Simulation summary

h-BN (P63/mmc), Mg on B's site, at the measured lattice, charge +1, spin 1, about C3v symmetry, nucleus: B with 3 N at 1.44 to 1.45 Å, 3.82 Å from the atom with the most spin, mean of 3 alike
functional: r2SCAN on HSE06 geometries
remark: in a test radical the isotropic part was over 25% off the all-electron value
isotropic ¹¹B hyperfine coupling constant: -1.11 MHz
axial part b of the boron-11 hyperfine tensor (where A∥ = a + 2b): 0.24 MHz

quartz (silicon(IV) oxide) (P3$_{2}$21), (Hf$_{Si}$ + B$_{Si}$) complex, charge 0, spin 1/2, about C1 symmetry, nucleus: B with 4 O at 1.40 to 1.49 Å, part of the defect, 1.48 Å from the atom with the most spin
functional: HSE
remark: in a test radical the isotropic part was over 25% off the all-electron value
isotropic ¹¹B hyperfine coupling constant: -21.1 MHz
axial part b of the boron-11 hyperfine tensor (where A∥ = a + 2b): -2.79 MHz